Simulation summary

compound; symmetry; method; remark; E_mix (ref. ZnS and CdS, both F-43m) [meV per atom]
CdS2Zn; No. 115; WC; doubtful: it includes the strain energy of another functional's geometry; 15.37
Cd3S4Zn; No. 215; WC; doubtful: it includes the strain energy of another functional's geometry; 9.512